Q: What does r2SCAN give for Gd1 Mo2 Na1 O8 [I-4, no. 82]?
A: The nearest-neighbour Mo–O distance is 1.78 Å, the nearest-neighbour Gd–O distance is 2.40 Å and the nearest-neighbour Na–O distance is 2.47 Å.

Task: estimate the r2SCAN result for Ti1 V1 W4 [C2/m, no. 12].
Answer: ρλ product along the least favorable axis 9.49 ×10⁻¹⁶ Ω m² and transport spin polarisation 12 %

Task: estimate the r2SCAN+rVV10 result for F1 Np1 Se2 Tl1 [P2_1/m, no. 11].
Answer: nearest-neighbour Np–F distance 2.08 Å, nearest-neighbour Np–Se distance 2.80 Å and nearest-neighbour Tl–F distance 2.86 Å

Task: estimate the r2SCAN result for Fe1 Mg1 Pt1 Rh1 [F-43m, no. 216].
Answer: 3d orbital population per Fe atom (occupied states) 6.4, normalized first moment of the occupied Fe 3d projected density of states about E_F -4.32 eV, 4d orbital population per Rh atom (occupied states) 8.6, normalized first moment of the occupied Rh 4d projected density of states about E_F -2.88 eV, 5d orbital population per Pt atom (occupied states) 9.2 and normalized first moment of the occupied Pt 5d projected density of states about E_F -4.08 eV

Task: estimate the r2SCAN result for Cu2AgSn [Fm-3m].
Answer: incompressibility 111 GPa

Q: What does r2SCAN give for B1 Ir3 Mg3 Zn2 [P-62m, no. 189]?
A: The real permittivity ε′ at 633 nm is 8.7 and the ε_2 at 633 nm is 17.

Q: What does r2SCAN give for Ga1 Mn7 N2 [P4/mmm, no. 123]?
A: The V/N is 12.5 Å^3/atom.

Q: What does r2SCAN+U give for RbCe2Br7 [Cmmm]?
A: The main component V_zz of the EFG tensor at Rb is -1.34 ×10²¹ V/m², the asymmetry parameter of the electric field gradient at Rb is 0.73, the abs(C_Q) for Rb is 4.32 MHz and the highest Rb NQR frequency is 2.34 MHz.

Q: What does r2SCAN give for BaC8 [Fddd]?
A: The real permittivity ε′ at 633 nm is -5.6 and the ε_2 at 633 nm is 2.9.

Task: estimate the r2SCAN result for Sc5Pd6Zn [Immm] (remark: metallic, and in good metals electrons carry most of the heat).
Answer: K/μ 3.64, speed of longitudinal sound waves 4.73 km s⁻¹, shear sound velocity 2.12 km s⁻¹, v_m 2.39 km s⁻¹, Debye temperature θ_D 276 K and minimum lattice thermal conductivity 0.75 W/mK

Q: What does HSE06 give for C7H9FO2 [C2/c, no. 15]?
A: The theoretical bandgap is 3.57 eV.

Task: estimate the r2SCAN result for In4 Mg1 Pt1 [I4/mcm, no. 140].
Answer: 5d orbital population per Pt atom (occupied states) 9.1, normalized first moment of the occupied Pt 5d projected density of states about E_F -3.68 eV, 5s orbital population per In atom (occupied states) 1.2, normalized first moment of the occupied In 5s projected density of states about E_F -5.35 eV, 5p orbital population per In atom (occupied states) 2.1 and normalized first moment of the occupied In 5p projected density of states about E_F -3.37 eV